Computed values

formula, symmetry, system, method, result
GeSi2C2Sn(11-20) slab, P3m1, 3.5 Å film, GGA-PBEsol, mean nearest-neighbour distance 1.922 Å; distance between the top and bottom atomic planes of the slab 3.138 Å; minimum distance between any two atoms 1.769 Å
orthorhombic ZnSiN2, Pna21, "(100) surface, 10.6 Å film", GGA-PBE, mean nearest-neighbour distance 1.775 Å; distance between the top and bottom atomic planes of the slab 9.074 Å; minimum distance between any two atoms 1.650 Å
rutile MoO2(100) slab, P42/mnm, 11.7 Å film, GGA-PBE, mean nearest-neighbour distance 1.977 Å; distance between the top and bottom atomic planes of the slab 11.36 Å; minimum distance between any two atoms 1.920 Å
ZrTiN2, P4/mmm, "(110) surface, 4.5 Å film", GGA-PBE, mean nearest-neighbour distance 2.120 Å; distance between the top and bottom atomic planes of the slab 2.259 Å; minimum distance between any two atoms 2.067 Å
Al5PAs3Sb(010) slab, Imm2, 6.1 Å film, GGA-PBE, mean nearest-neighbour distance 2.465 Å; distance between the top and bottom atomic planes of the slab 4.926 Å; minimum distance between any two atoms 2.373 Å
In2GaP3, Imm2, "(100) surface, 4.0 Å film", GGA-PBEsol, mean nearest-neighbour distance 2.364 Å; distance between the top and bottom atomic planes of the slab 2.518 Å; minimum distance between any two atoms 2.287 Å
Cd3SeTe2(010) slab, Imm2, 13.5 Å film, r²SCAN, mean nearest-neighbour distance 2.705 Å; distance between the top and bottom atomic planes of the slab 11.80 Å; minimum distance between any two atoms 2.618 Å
LaCuOSe(100) slab, P4/nmm, 4.0 Å film, GGA-PBEsol, mean nearest-neighbour distance 2.329 Å; distance between the top and bottom atomic planes of the slab 3.056 Å; minimum distance between any two atoms 2.259 Å
3R-NbS2, -, "2D sheet, 1 layer", r2SCAN+D3(BJ), mean nearest-neighbour distance 2.476 Å; thickness d from the bottommost to the topmost atom 3.104 Å; a-axis length 3.341 Å
zinc-blende BP, F-43m, "(110) surface, 9.6 Å film", GGA-PBE, mean nearest-neighbour distance 1.933 Å; distance between the top and bottom atomic planes of the slab 8.306 Å; minimum distance between any two atoms 1.894 Å
Pt3Au2Cu, C2/m, "(100) surface, 4.3 Å film", GGA-PBE, mean nearest-neighbour distance 2.701 Å; distance between the top and bottom atomic planes of the slab 3.086 Å; minimum distance between any two atoms 2.673 Å
MgCuZnO3(11-20) slab, P3m1, 8.0 Å film, GGA-PBEsol, mean nearest-neighbour distance 1.894 Å; distance between the top and bottom atomic planes of the slab 6.522 Å; minimum distance between any two atoms 1.814 Å